formula; symmetry; method; result
TiMnPtAl; No. 216; r²SCAN+SOC; r2SCAN gap with the coupling 0.49 eV
Bi5O7I; No. 12; r²SCAN+rVV10 shifted to the HSE06 gap; "refractive index at long wavelengths 2.38; electronic permittivity 5.65; refractive index at 589 nm 2.49; birefringence at long wavelengths 0.098; birefringence at 589 nm 0.121; Abbe number 17"
Na3Sc2PuS6; No. 12; r2SCAN meta-GGA; "electron mass (at 7° from a) 20 m_e; electron mass (along b) 21 m_e"
TiW2Mn; F-43m; r2SCAN meta-GGA; "mean Bader charge (Ti) 1.27 e; mean Bader charge (W) -0.59 e; mean Bader charge (Mn) -0.08 e"
Ba3NiZn3; No. 12; r2SCAN meta-GGA; resistivity times mean free path along worst axis 35.4 ×10⁻¹⁶ Ω m²
TlAgIrF6; No. 5; r2SCAN meta-GGA; energy of formation -1.67 eV/atom
Rb4Tc6S13; No. 15; r2SCAN meta-GGA; "shear modulus 12.0 GPa; Young's modulus 31.6 GPa; Poisson ratio 0.32; density 3.92 g/cm³; hydrostatic bulk modulus 28.0 GPa; universal anisotropy index 2.5"
SrLa2Co3O9; No. 15; HSE06 hybrid DFT; theoretical least direct gap 0.62 eV
TaNi12Si3; No. 123; r2SCAN meta-GGA; "states at the Fermi level per eV per atom of its element (Ta 5d) 0.099; states at the Fermi level per eV per atom of its element (Ni 3d) 0.21; states at the Fermi level per eV per atom of its element (Si 3p) 0.18"
La2ZnCoO6; No. 148; r²SCAN+U; "nearest neighbours (Co–O) 1.88 Å; nearest neighbours (Zn–O) 2.04 Å; nearest neighbours (La–O) 2.44 Å"
NbCoRh2; P4/mmm; r2SCAN meta-GGA; net moment 0.00 μB/atom
Ge3As2P; No. 12; r²SCAN+rVV10; bulk modulus 34 GPa
Cs2Tl3Bi; No. 15; r2SCAN meta-GGA; states at Fermi level with spin-orbit coupling 0.38 per eV per atom
K3NdDy2O6; No. 12; r²SCAN shifted to the HSE06 gap; "refractive index at long wavelengths 1.82; electronic permittivity 3.30; refractive index at 589 nm 1.85; birefringence at long wavelengths 0.080; birefringence at 589 nm 0.087; Abbe number 40"
Ti8In4CN3; No. 164; r2SCAN meta-GGA; "plasma frequency 2.81 eV; rms Fermi velocity 2.80 ×10⁵ m/s; resistivity times mean free path 21.3 ×10⁻¹⁶ Ω m²; lowest plasma frequency 1.89 eV; highest plasma frequency 3.17 eV; resistivity times mean free path along best axis 16.1 ×10⁻¹⁶ Ω m²"
Ti4WCo5; No. 123; r2SCAN meta-GGA; volume 13.4 Å³/atom